First-principles data

[r2SCAN-D4//PBE0-D3(BJ)] gas-phase reaction InEt2(hmds) + NH3 → InEt2(NH2) + SiMe3(NHSiMe3), hmds: bis(trimethylsilyl)amido (remark: not checked against measurements): enthalpy of reaction at 298 K = 23.6 kJ mol⁻¹